When BaAgNiF6 in C2 is calculated with r2SCAN+U, the m*_DOS (electrons) is 19 m0, the electron effective density of states (Nc) at 300 K is 2.1e+21 per cm³, the energy offset of the next same-spin conduction band is 3.67 eV, the effective mass of a hole (m*h) is 23 m0, the hole density-of-states effective mass is 15 m0 and the effective density of states at the valence band edge at 300 K is 1.5e+21 per cm³. We ran r2SCAN on La5Ta2O12 in C2/m and found that its m*_DOS (electrons) is 10 m0, its electron effective density of states (Nc) at 300 K is 8.5e+20 per cm³, its energy offset of the next same-spin conduction band is 0.24 eV, its effective mass of a hole (m*h) is 7.0 m0, its hole density-of-states effective mass is 11 m0 and its effective density of states at the valence band edge at 300 K is 9e+20 per cm³. When Co2P2O7 in P21/c is calculated with r2SCAN+U, the m*_DOS (electrons) is 21 m0, the electron effective density of states (Nc) at 300 K is 2.4e+21 per cm³, the energy offset of the next same-spin conduction band is 0.00 eV, the effective mass of a hole (m*h) is 20 m0, the hole density-of-states effective mass is 22 m0 and the effective density of states at the valence band edge at 300 K is 2.7e+21 per cm³. When ordered AuBSe1.5S0.5 in C2 is calculated with r2SCAN, the m*_DOS (electrons) is 0.21 m0, the electron effective density of states (Nc) at 300 K is 2.4e+18 per cm³, the energy difference between the first and second conduction bands is 0.46 eV, the effective mass of a hole (m*h) is 0.70 m0, the hole density-of-states effective mass is 1.9 m0 and the effective density of states at the valence band edge at 300 K is 6.5e+19 per cm³. When K2Sn2S5 in C2/c is calculated with r2SCAN+rVV10, the m*_DOS (electrons) is 1.0 m0, the electron effective density of states (Nc) at 300 K is 2.5e+19 per cm³, the energy difference between the first and second conduction bands is 0.00 eV, the effective mass of a hole (m*h) is 1.4 m0, the hole density-of-states effective mass is 2.2 m0 and the effective density of states at the valence band edge at 300 K is 8.1e+19 per cm³. We ran r2SCAN on Cs2KScF6 in Fm-3m and found that its m*_DOS (electrons) is 20 m0, its electron effective density of states (Nc) at 300 K is 2.2e+21 per cm³, its energy difference between the first and second conduction bands is 0.00 eV, its effective mass of a hole (m*h) is 15 m0, its hole density-of-states effective mass is 34 m0 and its effective density of states at the valence band edge at 300 K is 4.9e+21 per cm³. When Fr3Cu3Sb2 in R-3m is calculated with r2SCAN+rVV10, the m*_DOS (electrons) is 0.73 m0, the electron effective density of states (Nc) at 300 K is 1.6e+19 per cm³, the energy difference between the first and second conduction bands is 0.63 eV, the effective mass of a hole (m*h) is 0.92 m0, the hole density-of-states effective mass is 3.3 m0 and the effective density of states at the valence band edge at 300 K is 1.5e+20 per cm³. When C15H12O2 in P21 is calculated with r2SCAN+rVV10, the m*_DOS (electrons) is 2.5 m0, the electron effective density of states (Nc) at 300 K is 9.6e+19 per cm³, the energy difference between the first and second conduction bands is 0.06 eV, the effective mass of a hole (m*h) is 8.3 m0, the hole density-of-states effective mass is 11 m0 and the effective density of states at the valence band edge at 300 K is 9.3e+20 per cm³.